{"formula": "amorphous InGaZnO4 (cooled at 3 K/ps)", "case": "H on metal at interstitial H (charge -1)", "xc": "LAK on r2SCAN geometries", "remark": "such values missed their lab check, which had only other elements; a learned potential made the glass; most sites include a lasting rearrangement of the glass; most sites probably have a lower form", "size of the quadrupole coupling C_Q of ²H, mean over the 4 sites where it's bonded to 1 In and 1 Ga [MHz]": 0.053}
{"formula": "amorphous In-Ga oxide (In:Ga = 1:1)", "case": "hydroxyl's H at interstitial H (charge -1; with two electrons trapped on metals)", "xc": "r²SCAN", "remark": "such values missed their lab check, which had only other elements; a learned potential made the glass; some sites may ionize in a larger cell; some sites aren't minima in HSE06; most sites include a lasting rearrangement of the glass; most sites are probably less stable than at charge +1", "²H NQCC magnitude abs(C_Q), averaged over the 7 sites where its O is bonded to 3 In [MHz]": 0.237, "²H quadrupole coupling e²qQ/h (C_Q), average magnitude over the 7 sites with the H-bearing O bonded to 1 In and 1 Ga [MHz]": 0.235}
{"formula": "In-Ga-O in the amorphous phase (In:Ga at. ratio 1:5)", "case": "H on metal at interstitial H (charge -1)", "xc": "r²SCAN", "remark": "such values missed their lab check, which had only other elements; a learned potential made the glass; some sites include a lasting rearrangement of the glass; most sites probably have a lower form", "²H quadrupole coupling e²qQ/h (C_Q), average magnitude over 32 sites [MHz]": 0.070, "unsigned quadrupolar coupling C_Q of the ²H nucleus, lowest value among 32 sites [MHz]": 0.037, "largest absolute ²H quadrupole coupling constant C_Q among 32 sites [MHz]": 0.093, "1σ variation over 32 sites in the unsigned ²H NMR quadrupolar coupling C_Q [MHz]": 0.015, "average absolute quadrupolar coupling constant C_Q of H-2, 14 sites bonded to 1 Ga [MHz]": 0.078, "average absolute quadrupolar coupling constant C_Q of H-2, 6 sites bonded to 2 Ga [MHz]": 0.062}
{"formula": "amorphous In-Ga-Zn oxide (In:Ga:Zn = 1:3:6)", "case": "H on metal at an O vacancy holding two H (charge +2)", "xc": "HSE06 on r2SCAN geometries", "remark": "such values missed their lab check, which had only other elements; a learned potential made the glass; some sites aren't minima in HSE06; some sites include a lasting rearrangement of the glass", "²H quadrupole coupling e²qQ/h (C_Q), average magnitude over 8 sites [MHz]": 0.064, "unsigned quadrupolar coupling C_Q of the ²H nucleus, lowest value among 8 sites [MHz]": 0.034, "largest absolute ²H quadrupole coupling constant C_Q among 8 sites [MHz]": 0.080, "1σ variation over 8 sites in the unsigned ²H NMR quadrupolar coupling C_Q [MHz]": 0.017}
{"formula": "In-Ga-O in the amorphous phase (In:Ga at. ratio 3:1)", "case": "H on metal at an O vacancy holding one H (charge +1)", "xc": "LAK on r2SCAN geometries", "remark": "such values missed their lab check, which had only other elements; a learned potential made the glass; some sites aren't minima in HSE06; some sites include a lasting rearrangement of the glass", "size of the quadrupole coupling C_Q of ²H, mean over the 6 sites where it's bonded to 1 In and 1 Ga [MHz]": 0.068}
{"formula": "amorphous In-Ga-Zn oxide (In:Ga:Zn = 1:4:1)", "case": "H on metal at interstitial H (charge -1)", "xc": "LAK on r2SCAN geometries", "remark": "such values missed their lab check, which had only other elements; a learned potential made the glass; some sites include a lasting rearrangement of the glass; most sites probably have a lower form", "size of the quadrupole coupling C_Q of ²H, mean over the 8 sites where it's bonded to 1 Ga and 1 Zn [MHz]": 0.068, "average absolute quadrupolar coupling constant C_Q of H-2, 3 sites bonded to 1 In [MHz]": 0.054}
{"formula": "amorphous In-Ga-Zn oxide (In:Ga:Zn = 4:2:3)", "case": "H on metal at an O vacancy holding one H (charge -1; with two electrons trapped on metals)", "xc": "HSE06 on r2SCAN geometries", "remark": "such values missed their lab check, which had only other elements; a learned potential made the glass; most sites may ionize in a larger cell; some sites include a lasting rearrangement of the glass; most sites are probably less stable than at charge +1", "²H quadrupole coupling e²qQ/h (C_Q), average magnitude over 23 sites [MHz]": 0.061, "unsigned quadrupolar coupling C_Q of the ²H nucleus, lowest value among 23 sites [MHz]": 0.027, "largest absolute ²H quadrupole coupling constant C_Q among 23 sites [MHz]": 0.091, "1σ variation over 23 sites in the unsigned ²H NMR quadrupolar coupling C_Q [MHz]": 0.017, "average absolute quadrupolar coupling constant C_Q of H-2, 3 sites bonded to 1 Ga [MHz]": 0.077, "size of the quadrupole coupling C_Q of ²H, mean over the 5 sites where it's bonded to 1 Ga and 1 Zn [MHz]": 0.065}
{"formula": "amorphous In2O3", "case": "hydroxyl's H at interstitial H (charge +1)", "xc": "r²SCAN", "remark": "such values missed their lab check, which had only other elements; a learned potential made the glass; some sites aren't minima in HSE06; some sites include a lasting rearrangement of the glass", "²H quadrupole coupling e²qQ/h (C_Q), average magnitude over 29 sites [MHz]": 0.237, "unsigned quadrupolar coupling C_Q of the ²H nucleus, lowest value among 29 sites [MHz]": 0.108, "largest absolute ²H quadrupole coupling constant C_Q among 29 sites [MHz]": 0.298, "1σ variation over 29 sites in the unsigned ²H NMR quadrupolar coupling C_Q [MHz]": 0.046, "²H NQCC magnitude abs(C_Q), averaged over the 6 sites where its O is bonded to 2 In [MHz]": 0.233, "²H NQCC magnitude abs(C_Q), averaged over the 22 sites where its O is bonded to 3 In [MHz]": 0.237}